Calculated properties

Hf₂ZrN in #166 by r2SCAN meta-GGA -> ρ 10.97 g/cm3, energy relative to competing phases 82 meV/atom, cohesive energy of the solid 6.77 eV/atom, total DOS at the Fermi energy 0.93 per eV per atom